Calculated properties

According to r²SCAN+rVV10, the etch step (*O)3SiH + H2O(g) → (*O)2SiH(OH) + *OH (H2O breaking the Si-O back bond) on α-SiO2 (cristobalite) (101) with 4.9 surface Si-H per nm² (simulation cell of 1.63 nm²) has an E_HOMO − E_vac of the slab before reaction of -8.13 eV, a vacuum-referenced lowest unoccupied eigenvalue of the slab prior to the step of -0.74 eV and a change in the slab's outward dipole per simulation cell on going from the unreacted surface to the saddle point of 0.25 e Å.